DFT results

With r²SCAN on r²SCAN+rVV10 geometries, we obtain for a surface O atom (bonded to H and Si, and to Hf of the adsorbate; level with the adsorbate-free surface's top heavy atom) beside the adsorbed product of the step Hf-O-H* + Hf(NMe2)4 → Hf-O-Hf(NMe2)3* + HNMe2 (earlier: HfCl4 binds at O-H and loses Cl as HCl, then H2O replaces the grafted group's Cl with OH, releasing HCl (three times)) on α-cristobalite SiO₂(101) surface with 4.9 single silanol groups per nm² (adsorbed at an areal density of 0.61/nm²) (remark: the product may have lower forms) an atoms-in-molecules (AIM) charge on O in the ground state of -1.47 e and a q_Bader(O) with the core hole (hole charge included) of -1.03 e.

Calculations on an O atom (bonded to 1 W at 1.85 Å and 1 Hf at 1.96 Å with an angle of 126°; 1.5 Å into the orthorhombic Hf0.5Zr0.5O2 from the electrode's outer plane that the polarization points away from) in a stack of metal–insulator–metal stack of o-Hf₀.₅Zr₀.₅O₂ and two W(001) contacts, enriched in oxygen by 6.0 atoms per nm² with r²SCAN (remark: one small model of the interface; the stack has a lower, rebuilt form) yield an oxygen net charge from Bader partitioning of the ground-state density of -1.20 e and a number of screening electrons drawn onto the core-hole atom in states within roughly 1 eV of the Fermi energy of -0.01.

Calculations on a vacancy of O in bixbyite In2O3 (Ia-3) (charge 0, atom: O with 4 In at 2.12 to 2.25 Å, 2.7 Å from the defect) with r²SCAN (remark: this charge is never the stable one in HSE06; the vacancy's electrons may be shared out unevenly) yield a QTAIM atomic charge of O in the ground state of -1.27 e and an O Bader charge variation ΔQ with respect to the perfect lattice of 0.02 e.

Calculations on a N antisite on the O site complexed with a missing O atom in sinoite (Si₂N₂O) (charge -1, atom: O with 2 Si at 1.62 to 1.63 Å, 3.6 Å from the defect) with r²SCAN yield a QTAIM atomic charge of O in the ground state of -1.64 e and an O Bader charge variation ΔQ with respect to the perfect lattice of 0.00 e.

Calculations on a surface O atom (bonded to 2 H and 2 Al; donating 3 H bonds to O, donating an H bond to S; level with the adsorbate-free surface's top heavy atom) beside reacted MeSO3H (split into CH3O3S (with no bond to the surface) and H (on O)) on hydroxylated α-Al₂O₃(0001) slab carrying 15.3 bridging OH groups per square nanometer of surface (adsorbed at an areal density of 0.73/nm²) with r²SCAN on r²SCAN+rVV10 geometries (remark: other products may be lower) yield an atoms-in-molecules (AIM) charge on O in the ground state of -1.49 e and a q_Bader(O) with the core hole (hole charge included) of -0.95 e.

With r²SCAN on r²SCAN+rVV10 geometries, we obtain for an O atom (in C4H10O3P; bonded to H and P, and to Zr of the surface; donating an H bond to O) of reacted BuPO3H2 (split into C4H10O3P (on Zr) and H (on O)) on hydroxylated monoclinic ZrO2(-111), with 4.5 bridging OH per nm² (coverage 0.75 per nm²) (remark: other products may be lower) an atoms-in-molecules (AIM) charge on O in the ground state of -1.49 e, a q_Bader(O) with the core hole (hole charge included) of -0.91 e and a change in adsorbate Bader electron population from the ground state to the core-hole state (overestimates electron transfer) of 0.19.

Calculations on a C substitutional on O in rock-salt MgO (charge -2, atom: O with 6 Mg at 2.02 to 2.19 Å, 3.1 Å from the defect) with r²SCAN yield a QTAIM atomic charge of O in the ground state of -1.68 e and an O Bader charge variation ΔQ with respect to the perfect lattice of -0.01 e.

Calculations on an Y substitutional on Hf in monoclinic HfO₂ (P2₁/c) (charge -1, atom: O with 2 Hf at 1.99 to 2.08 Å and 1 Y at 2.17 Å, 2.2 Å from the defect) with r²SCAN yield a QTAIM atomic charge of O in the ground state of -1.31 e and an O Bader charge variation ΔQ with respect to the perfect lattice of -0.02 e.

With r²SCAN, we obtain for F on O's site next to Sn on Zn's site in wurtzite ZnO (P63mc) (charge +1, atom: O with 3 Zn at 1.99 to 2.03 Å and 1 Sn at 2.09 Å, 2.1 Å from the defect) a QTAIM atomic charge of O in the ground state of -1.28 e and an O Bader charge variation ΔQ with respect to the perfect lattice of -0.01 e.

Calculations on an interstitial H atom complexed with interstitial O in InGaZnO₄ (P2/m) (Ga/Zn row ordering, q = +1, O site with d(Ga–O) = 1.94 Å (×1) and d(In–O) = 2.21–2.23 Å (×3)) with r²SCAN yield a QTAIM charge of a single O atom 2.9 Å away from the defect centre of -1.28 e, a QTAIM charge of a single Ga atom 2.9 Å away from the defect centre of 1.93 e, a QTAIM charge of a single O atom 3.0 Å away from the defect centre of -1.28 e, a QTAIM charge of a single In atom 3.0 Å away from the defect centre of 1.96 e, a QTAIM charge of a single In atom 3.2 Å away from the defect centre of 1.95 e and a QTAIM charge of a single Zn atom 3.2 Å away from the defect centre of 1.32 e.

Calculations on an Au substitutional on Hf in ordered Hf₀.₅Zr₀.₅O₂ (Pc) (polar orthorhombic phase, Hf and Zr in alternate (001) planes, charge +1, atom: O with 1 Hf at 2.02 Å and 2 Zr at 2.02 to 2.14 Å, 2.9 Å from the defect) with r²SCAN yield a QTAIM atomic charge of O in the ground state of -1.26 e and an O Bader charge variation ΔQ with respect to the perfect lattice of 0.08 e.

With r²SCAN on r²SCAN+rVV10 geometries, we obtain for an O atom (bonded to C and Si, and to Ru of the surface) of intact adsorbed SiMe3(OMe) on bare Ru(0001) slab (adsorbed at an areal density of 0.99/nm²) an atoms-in-molecules (AIM) charge on O in the ground state of -1.35 e, a q_Bader(O) with the core hole (hole charge included) of -0.82 e and a change in adsorbate Bader electron population from the ground state to the core-hole state (overestimates electron transfer) of 0.37.